compound, case, method, remark, "core-level Pt 4f7/2 binding energy (from the Fermi level, calibrated to one measured line) [eV]", core-level Pt 4f7/2 binding-energy shift (relative to the substrate's own line) [eV]
uncovered (111) face of platinum, "surface Pt atom (bonded to H and 9 Pt, and to Si of the adsorbate; 0.1 Å above the adsorbate-free surface's top heavy atom) beside reacted SiH3(NiPr2) (split into C6H14NSi (on Pt) and 3 × H (on Pt)), surface coverage 0.94 nm⁻²", PBEsol ΔSCF on r2SCAN+rVV10 geometries, "its lab check passed, but had no case like this; other products may be lower", 71.37, 0.30